Task: estimate the rev-vdW-DF2//r2SCAN+rVV10 result for the etch step *RuO + *F → RuOF(g) (the Ru is an adatom, and takes F from the terrace) on Ru(10-10) with 4.4 F/nm² on the terrace (0.92 nm² cell) (remark: not checked against measurements; its electronic state is in doubt; r2SCAN+rVV10's magnetism here may be an artefact; the open-shell product is less sure; the saddle may be that of another motion).
Answer: overall activation barrier including product desorption (maximum energy increase from any state to a subsequent one) 5.37 eV

Task: estimate the BEEF-vdW on rescaled rev-vdW-DF2 geometries result for Cl penetration into Al3Sc(111) (Al/Sc termination) (1.1 Cl atoms/nm², from its most stable site on the surface to that 2.15 to 4.3 Å deep) (remark: not checked against measurements; the saddle leads to a state with a displaced host atom).
Answer: overall activation barrier Ea (not ZPE-corrected) 5.42 eV

Q: What does rev-vdW-DF2 give for fluorine outdiffusion at the tungsten (100) surface (1.2 F atoms/nm², from its most stable site up to 2.15 Å deep to that on the surface) (remark: not checked against measurements)?
A: The overall activation barrier Ea (not ZPE-corrected) is 0.36 eV, the ZPE-corrected barrier minus uncorrected barrier is 0.02 eV and the frequency prefactor evaluated at 300 °C is 1e+12 s⁻¹.

Task: estimate the r2SCAN+rVV10 result for the reaction O-H* + SiH(NMe2)3 → O-SiH(NMe2)2* + HNMe2 (first ligand exchange) on hydroxylated wurtzite ZnO(0001), with 5.6 bridging OH per nm² (1.08 nm² cell) (remark: this method missed its lab check on barriers; a higher saddle may lie on the way; a more strongly bound state lies off this path; the path ends above the lowest product, and the step's own rise may be far lower; the polar slab has an unscreened field).
Answer: effective energy barrier including the desorption step (largest climb from any state to any later state) 1.34 eV

Task: estimate the ωB97M-V//r2SCAN+rVV10 result for the reaction O-Zr(NMe2)3* + OH → O-Zr(NMe2)2(NMeCH2)* + H2O (hydrogen abstraction by a radical; following O-H* + Zr(NMe2)4 → O-Zr(NMe2)3* + HNMe2; the grafted Zr is bonded to one O and one OH of the surface) on α-cristobalite SiO2(101) with single silanols (one OH per surface Si) at 4.9 per nm² (1.63 nm² cell) (remark: not checked against measurements; no saddle was found; the starting surface has a lower form).
Answer: effective energy barrier including the desorption step (largest climb from any state to any later state) 0.21 eV

Q: What does HSE06-D3(BJ)//r2SCAN+rVV10 give for the ligand transfer F* + SiBr4 → Br* + SiFBr3, which hands Br to a top Hf atom (originally bonded to 6 F) on HfF4(100) facet (1.52 nm² cell) (remark: r2SCAN+rVV10 missed its lab check on barriers; a more strongly bound state lies off this path; the product has a lower form)?
A: The overall activation barrier including product desorption (maximum energy increase from any state to a subsequent one) is 0.85 eV.

Task: estimate the rev-vdW-DF2//r2SCAN+rVV10 result for the etch step *RuCl + *Cl → RuCl2(g) (the Ru is an adatom, and takes Cl from the terrace) on RuAl(110) with 4.0 chlorine atoms per square nanometre on the terrace (1.00 nm² cell) (remark: not checked against measurements; its electronic state is in doubt; r2SCAN+rVV10's magnetism here may be an artefact; the open-shell product is less sure).
Answer: overall activation barrier including product desorption (maximum energy increase from any state to a subsequent one) 5.09 eV

Q: What does r2SCAN+rVV10 give for the ligand transfer F* + NbCl5 → Cl* + NbFCl4, which hands Cl to the added Al atom (originally bonded to 5 F) on α-AlF3(01-12) with a single AlF3 ad-unit (1.92 nm² cell) (remark: this method missed its lab check on barriers; a higher saddle may lie on the way; a lower path may exist; a more strongly bound state lies off this path; the barrier may be largely the molecule's release from another site)?
A: The overall activation barrier including product desorption (maximum energy increase from any state to a subsequent one) is 1.88 eV.

Q: What does RPBE on rescaled rev-vdW-DF2 geometries give for fluorine outdiffusion at the copper (100) surface (1.7 F atoms/nm², from its most stable site 2.15 to 4.3 Å deep to that on the surface) (remark: not checked against measurements; a lower route may have been missed; the saddle leads to a state with a displaced host atom)?
A: The overall activation barrier Ea (not ZPE-corrected) is 0.04 eV.

Task: estimate the RPBE//r2SCAN+rVV10 result for the ligand transfer F* + SiCl(CH3)3 → Cl* + SiF(CH3)3, which hands Cl to a top Zn atom (originally bonded to 5 F) on ZnF2(110) (1.65 nm² cell) (remark: r2SCAN+rVV10 missed its lab check on barriers; a more strongly bound state lies off this path).
Answer: overall activation barrier including product desorption (maximum energy increase from any state to a subsequent one) 1.01 eV

Q: What does BEEF-vdW on rescaled rev-vdW-DF2 geometries give for inward diffusion of O at the Si-terminated MnP-structured RhSi(011) surface (axes b < a < c, the most weakly bound atom of an adsorbed layer of 5.1 O atoms/nm² (4 per cell), with the others left on the surface, from its most stable site on the surface to that up to 2.15 Å deep) (remark: not checked against measurements; metastable, as a structure with a displaced host atom lies lower; the saddle leads to a state with a displaced host atom)?
A: The overall activation barrier Ea (not ZPE-corrected) is 1.78 eV.

Task: estimate the BEEF-vdW on rescaled rev-vdW-DF2 geometries result for N diffusion into the Si-terminated (112) surface of tetragonal WSi2 (the most weakly bound atom of an adsorbed layer of 9.7 N atoms/nm² (8 per cell), with the others left on the surface, from its most stable site on the surface to that up to 2.15 Å deep) (remark: not checked against measurements; the layer reconstructs the surface, and other reconstructions may be lower; metastable, as a structure with one of the layer's atoms under the surface lies lower; the highest saddle may be that of a move along the surface).
Answer: overall activation barrier Ea (not ZPE-corrected) 1.37 eV

Q: What does RPBE on rescaled rev-vdW-DF2 geometries give for hydrogen outdiffusion at the titanium (0001) surface (1.9 H atoms/nm², from its most stable site up to 2.15 Å deep to that on the surface) (remark: the same calculation in rev-vdW-DF2 missed its lab check; magnetic, but relaxed without spin)?
A: The overall activation barrier Ea (not ZPE-corrected) is 0.36 eV.

Q: What does RPBE on rescaled rev-vdW-DF2 geometries give for near-surface diffusion of O away from the bulk in Al/Ir-terminated IrAl(110) (the most weakly bound atom of an adsorbed layer of 5.9 O atoms/nm² (3 per cell), with the others left on the surface, from its most stable site up to 2.15 Å deep to that on the surface) (remark: not checked against measurements; metastable, as a structure with another adatom moved lies lower; the saddle leads to a state with another adatom moved)?
A: The overall activation barrier Ea (not ZPE-corrected) is 0.05 eV.

Q: What does r2SCAN+rVV10 on rescaled rev-vdW-DF2 geometries give for inward diffusion of F at the Al-terminated NiAl(100) surface (the most weakly bound atom of an adsorbed layer of 4.5 F atoms/nm² (3 per cell), with the others left on the surface, from its most stable site on the surface to that up to 2.15 Å deep) (remark: not checked against measurements; metastable, as a structure with another adatom moved lies lower; the saddle leads to a state with another adatom moved)?
A: The overall activation barrier Ea (not ZPE-corrected) is 4.79 eV.

Q: What does BEEF-vdW on rescaled rev-vdW-DF2 geometries give for outward diffusion of H at the ferromagnetic Ni(100) surface (1.8 H atoms/nm², from its most stable site 2.15 to 4.3 Å deep to that up to 2.15 Å deep) (remark: the same calculation in rev-vdW-DF2 missed its lab check)?
A: The overall activation barrier Ea (not ZPE-corrected) is 0.42 eV.

Q: What does HSE06-D3(BJ)//r2SCAN+rVV10 give for the reaction O-H* + O-Hf(OMe)3* → (O)2Hf(OMe)2* + MeOH (later ligand exchange; following O-H* + Hf(OMe)4 → O-Hf(OMe)3* + MeOH; the grafted Hf is bonded to two O of the surface) on hydroxylated m-HfO2(-111) (2.3 terminal OH nm⁻², 2.3 bridging OH nm⁻²) (1.31 nm² cell) (remark: r2SCAN+rVV10 missed its lab check on barriers; the path ends above the lowest product, and the step's own rise may be far lower)?
A: The effective energy barrier including the desorption step (largest climb from any state to any later state) is 3.51 eV.

Task: estimate the RPBE on rescaled rev-vdW-DF2 geometries result for F penetration into CoAl(110) (Al/Co termination) (the most weakly bound atom of an adsorbed layer of 4.4 F atoms/nm² (3 per cell), with the others left on the surface, from its most stable site on the surface to that up to 2.15 Å deep) (remark: not checked against measurements).
Answer: overall activation barrier Ea (not ZPE-corrected) 4.56 eV

Task: estimate the ωB97M-V//r2SCAN+rVV10 result for the reaction N-H* + Sb(NMe2)3 → N-Sb(NMe2)2* + HNMe2 (first ligand exchange) on β-Si3N4(0001) with mixed NH2 (6.0 per nm²) and NH (6.0 per nm²) termination (1.50 nm² cell) (remark: r2SCAN+rVV10 missed its lab check on barriers; includes a rearrangement after desorption).
Answer: effective energy barrier including the desorption step (largest climb from any state to any later state) 1.07 eV

Q: What does r2SCAN+rVV10 on rescaled rev-vdW-DF2 geometries give for nitrogen in-diffusion at Rh(100) (the most weakly bound atom of an adsorbed layer of 10.4 N atoms/nm² (6 per cell), with the others left on the surface, from its most stable site on the surface to that up to 2.15 Å deep) (remark: not checked against measurements; metastable, as a structure with two adatoms bonded lies lower; a lower route may have been missed)?
A: The overall activation barrier Ea (not ZPE-corrected) is 0.71 eV.